{"formula": "MoP", "sg": "P-6m2", "case": "Si diffusion via vacancies, Mo-substitutional, in a pair with V_Mo, rich limits at Δμi = 0 or zero vacancy formation energy, whichever is reached first, without other compounds", "xc": "r2SCAN meta-GGA", "remark": "this method missed its lab check; a structure wasn't relaxed in its final electronic state; diffusion in real samples may be far faster", "activation energy of diffusion with equilibrium vacancies, Mo-rich [eV]": 5.15, "activation energy of diffusion with equilibrium vacancies, P-rich [eV]": 3.73}
{"formula": "an extra Be atom in amorphous Ti37Al27C36", "case": "relaxed from the largest voids, mean over sites", "xc": "RPBE on r²SCAN geometries", "remark": "the same calculation in r2SCAN missed its lab check; a learned potential made the glass; the glass settled further at some sites; some hops end in hardly any well; single hops understate the barrier to diffusion", "minimum single-hop barrier [eV]": 0.89, "solution energy at the saddle point of the lowest-barrier hop, relative to bulk Be [eV]": 0.95}
{"formula": "sphalerite ZnTe", "case": "Sc_Zn", "xc": "HSE06 hybrid DFT", "remark": "this method missed its lab check", "maximum stable charge state [e]": 1, "lowest thermodynamically stable charge state [e]": 0.00}
{"formula": "Co", "sg": "Fm-3m", "case": "indium as a solute on the (111) face, vicinal (332) face without reconstruction, 11.3 Å terraces separated by close-packed B ledges (triangular microfacets), one In solute per 7.3 Å of ledge, replacing an outermost-layer Co atom at the foot of the ledge", "xc": "GGA-PBEsol", "magnetic moment on the In atom [Bohr magnetons]": 0.1}
{"formula": "α-cristobalite SiO₂(101) with 4.9 Q³ silanols/nm²", "case": "N atom (in C8H23N4Ta; bonded to 2 C and Ta) of the adsorbed product of the step O-Ta(NMe2)4* + H → O-Ta(NMe2)3(NMeCH2)* + H2 (earlier: Ta(NMe2)5 binds at O-H and loses NMe2 as HNMe2), θ = 0.61 nm⁻²", "xc": "PBEsol ΔSCF on r²SCAN+rVV10 geometries", "remark": "its lab check passed, but had no case like this; the product may have lower forms", "N 1s binding energy (referenced to the vacuum level of the adsorbate-free surface, calibrated to one measured line) [eV]": 404.15}
{"formula": "one adsorbed Co atom on an Nb(100) substrate", "xc": "transition-state theory on PBEsol with r²SCAN+rVV10's prefactor", "remark": "the same calculation in r2SCAN+rVV10 missed its lab check on barriers", "hopping rate per path in the easiest direction at 25 °C [s⁻¹]": 5.9e-05, "hopping rate per path in the easiest direction at 100 °C [s⁻¹]": 0.13, "hopping rate per path in the easiest direction at 250 °C [s⁻¹]": 910, "hopping rate per path in the easiest direction at 400 °C [s⁻¹]": 120000}
{"formula": "HBr-covered 4H-SiC(11-20) (3.7 HBr per nm², starting from the bare surface)", "case": "A = 1.07 nm² per surface cell", "xc": "r²SCAN+rVV10", "average Bader charge on added H atoms coordinated to 1 C [e]": 0.08, "mean H-C bond length for added H bonded to 1 C [Å]": 1.096}
{"formula": "aqueous reaction with reactants H₂O₂ and Si(OH)₃(OSiH₃) and products H₂O and Si(OH)₂(OOH)(OSiH₃)", "case": "undissociated solutes at 1 mol L⁻¹ in pure water, no explicit solvent molecules", "xc": "r²SCAN-D4/SMD//B3LYP-D4", "remark": "checked against only a few measurements", "free energy of reaction ΔGr (T = 25 °C) [kJ/mol]": 22.8}
{"formula": "transition state for gas-phase ligand exchange between HfH₃(CH₃O) and SiH₄ to give HfH₄ and SiH₃OCH₃", "case": "singlet PES", "xc": "ωB97X-D3(BJ)", "distance between the Hf and O atoms of the bond being broken [Å]": 2.07, "Mayer bond index of the breaking Hf···O bond": 0.60, "distance between the Si and H atoms of the bond being broken [Å]": 1.64, "Mayer bond index of the breaking Si···H bond": 0.55, "r(Hf–H) for the bond being formed [Å]": 1.98, "Mayer bond order of the forming Hf-H bond": 0.39}
{"formula": "HfZrO₄", "sg": "Pc", "case": "nearest-neighbor Hᵢ–F_O pair, O site, CN = 1 Hf + 2 Zr, ⟨d⟩ = 2.11 Å, M = 0 μB (q = +2) and 1 μB (q = +1)", "xc": "HISS", "remark": "one charge is never the lowest (negative U); the pair isn't bound at some charges; such values missed their lab check", "Franck-Condon photoionization energy for electron release from charge +1 [eV]": 1.77}
{"formula": "amorphous InZnO_x (In/Zn = 5/1)", "case": "O atom (bonded to 3 In and 1 Zn; to 5 In without the defect; 2.31 Å from the defect) at an O vacancy (charge +2; the missing O was bonded to 3 In and 1 Zn; nearest metals Zn at 1.3 Å, In at 2.3 Å, In at 2.4 Å, In at 2.9 Å and Zn at 3.2 Å)", "xc": "LAK on r²SCAN geometries", "remark": "such values missed their lab check; a learned potential made the glass; includes a lasting rearrangement of the glass", "¹⁷O quadrupole coupling C_Q (eQV_zz/h) [MHz]": 3.34}
{"formula": "amorphous oxide with a metal composition of In:Ga:Zn = 1:3:6", "case": "O atom (bonded to 4 Zn at 1.91 to 1.98 Å), sample 8, generated by quenching, no defect introduced", "xc": "HSE06 on r²SCAN geometries", "remark": "such values missed their lab check; a learned potential made the glass", "¹⁷O quadrupole coupling C_Q (eQV_zz/h) [MHz]": 1.30}